Calculated properties

Compound; System; Theory; Bader charge on the reacting O atom in the transition state [e]; Bader charge on the reacting H atom in the transition state [e]; Bader charge on the reacting Hf atom in the transition state [e]; Bader charge on the reacting Cl atom in the transition state [e]
hydroxylated (101) surface of α-cristobalite SiO2, 4.9 OH nm⁻², all single silanols; "reaction Ta-O-H* + HfCl4 → Ta-O-HfCl3* + HCl (next cycle's ligand exchange; following O-H* + TaCl5 → O-TaCl4* + HCl and then O-TaCl4* + H2O → O-TaCl3(OH)* + HCl and then O-TaCl3(OH)* + H2O → O-TaCl2(OH)2* + HCl and then O-TaCl2(OH)2* + H2O → O-TaCl(OH)3* + HCl and then O-TaCl(OH)3* + H2O → O-Ta(OH)4* + HCl; the grafted Ta is bonded to one O and one OH of the surface), surface supercell of 1.63 nm²"; r²SCAN+rVV10; -1.18; 0.48; 2.55; -0.52